According to r²SCAN, Ga2SbBi [P-4m2] has a K0 of 48 GPa.

At the MACE-MPA-0 (machine-learned potential) level, CrFeIr₂ [Pmmm, #47] shows a volume per atom of 13.3 Å³ per atom.

At the revTPSS level, BaIrPbO₆ [P312, #149] shows a net magnetic moment μ of 0.31 μB/atom.

According to PBEsol+DMFT, FeGaAl [I4mm, #107] (at 8 GPa) has a largest lasting magnetic moment of any d shell in the paramagnetic regime of 0.133 μ_B, a largest instantaneous d-shell magnetic moment of 1.616 μ_B and a mass enhancement m*/m of 1.390.

At the HSE06 level, Hf3WSi2C6 [P3m1] (remark: doubtful: it includes the strain energy of another functional's geometry) shows a ΔHf of 0.04 eV atom⁻¹.

At the PET-OMat-S (machine-learned potential) level, La₂Ge₂Te₇ [C2/m, #12] shows a volume per atom of 41.2 Å³ per atom.

At the r²SCAN+rVV10 level, ordered TiSe₀.₇₅Te₁.₂₅ [Cm, #8] shows a D(E) averaged from about 0.4 eV below to about 0.4 eV above EF of 0.533 states/eV per atom.

At the rev-vdW-DF2 level, Hf₃TiS₂Se₆ [P3m1, #156] shows a ΔHf of -1.37 eV atom⁻¹.

According to r²SCAN, LuVO₃ perovskite (at 15 GPa) (remark: doubtful: the gap is so narrow that the bands may be crossed or inverted) has a calculated electronic band gap of 0.14 eV.

According to HSE12s, IrSn₂ [Fm3̄m, #225] has a calculated electronic band gap of 0.00 eV. Experiment gives IrSn2 (Fm-3m) a band gap of 0 eV (a metal, no gap).

At the PET-OMAD-S (machine-learned potential) level, Ca₂ZnAsSb [Cmc2₁, #36] shows a shear modulus (VRH average) of 29.73 GPa, a polycrystalline Young's modulus (Hill) of 73.07 GPa, a Poisson's ratio νH in the Hill approximation of 0.229, a vL (polycrystal) of 4.291 km s⁻¹, a shear sound speed (polycrystalline) of 2.545 km s⁻¹ and a Debye temperature from elastic constants of 287.9 K.

According to r²SCAN, Pb₇S₃SeTe₃ [R3m, #160] ((101̄0) biaxial strain, ε = -1.5%) has a total energy per atom referenced to zero strain of 3.576 meV/atom and a mean in-plane stress σ∥ (positive = tensile) of -1.249 GPa.

At the r²SCAN-L level, nickel disulphide [P6₃mc, #186] (under uniaxial strain of -2.4% in the [112̄0] direction) shows a calculated electronic band gap of 0.00 eV. When unstrained NiS2 (vaesite, Pa-3) is measured, the band gap is 0.27 eV (300 K, approximate value).

According to LDA, SrZn4Sn [F-43m] has a D(E) averaged from about 0.2 eV below to about 0.2 eV above EF of 0.451 states/eV per atom.

According to r²SCAN, BaFe₄InO₇ [F4̄3m, #216] (remark: not the ground state) has a cell length a of 8.850 Å, a density of 5.631 g/cc and a mean NN distance of 2.042 Å.

At the GGA-PBEsol level, Ni₃Cd [I4/mmm, #139] (ferromagnetic (100) sheets with alternating magnetization) shows a volume per atom of 12.4 Å³ per atom.